Computed values

Ti2Mo2CN3 [P3m1], Sn substituting for Ti (next to 3 C and 3 N), 1 in 8 by DFT-LDA (remark: doubtful: it includes the strain energy of another functional's geometry) => substitutional energy 5.85 eV
ZrBrCl, point defect Se_Cl in a sheet, 12.5% Se by GGA-PBEsol => net spin magnetization integrated over the cell 1 μ_B, highest spin moment of any atom 0.228 μ_B
perovskite YGaO3, point defect S_O (4-fold site), 1 in 24 by HSE => unit cell dimension a 5.522 angstrom, unit-cell parameter b 7.733 angstrom, cell length c 5.303 angstrom, ⟨dNN⟩ (dopant site, 4-fold coordination) 2.405 angstrom, relative change in volume per atom 3.482 %
Na3MoCl6 (sodium molybdenum chloride) [P-31c], point defect V_Cl^×, 40-atom cell, from the pure elements by GGA-PBEsol => ΔEf 3.50 eV
Y4CSn2(100) slab [I4/mmm], 7.1 Å film by HISS => work function Φ 3.33 eV
Pd6Cu2Ge (palladium copper germanide) [P-62m], (10-10) slab, 12.5 Å film by r2SCAN+D3(BJ)+SOC (remark: doubtful: it includes the strain energy of another functional's geometry) => γ_surf 1.96 J m⁻²
Sn2PbTeO4Br2 [Amm2] by GGA-PBEsol => electron band mass 0.46 m₀
Ta3NbMn2Ru6 [I4mm] by MACE-MPA-0 (machine-learned potential) => cell volume per atom 15.3 Å³/atom
Zr4NbPd3, (110) film, about 7 Å thick, with Pt for the outermost Pd by GGA-PBEsol => work function Φ 4.09 eV
Nb3WS8 [Cm], V substituting for Nb (site 2 of 3), 1 in 9 by HSE (remark: doubtful) => net spin magnetization integrated over the cell 8.542 μ_B
InGaAlAs3 (indium gallium aluminum arsenide) [C2] by SCAN0 => calculated largest gap near EF 2.165 eV, calculated highest occupied to lowest unoccupied eigenvalue gap 2.165 eV
Co3Pd3HfGe4 (cobalt palladium hafnium germanide) [Pm] by GGA-PBEsol => cell volume per atom 14.1 Å³/atom
Cd2AlIn3O8 (cadmium aluminum indium oxide) [R-3m] by GGA-PBEsol => bulk modulus B 147 GPa
Ba2Sc2Sb2P [I4/mmm], point defect Sc_Sb^×, 35-atom cell, from the pure elements by GGA-PBEsol => ΔEf 3.97 eV
Cs2NpBr6 [Fm-3m], (111) surface, 19.0 Å film by r²SCAN (remark: doubtful) => work function Φ 5.30 eV
NaAlSe2 (sodium aluminum selenide) [C2/m], (001) slab, 11.3 Å film by r²SCAN => EA 3.30 eV